rVV10 predicts that C4H4O2 [P-1] (at 4 GPa) has a me* of 2.95 m₀.

DFT-r2SCAN predicts that KRb2Ag3BiSb [R3m] has a me* of 0.33 m₀.